First-principles data

Task: estimate the ωB97X-D3(BJ) result for gaseous Zr(allyl)Cl3⁺ (doublet, cation of: (allyl)trichlorozirconium).
Answer: largest Cl-Zr-allyl angle 109 degrees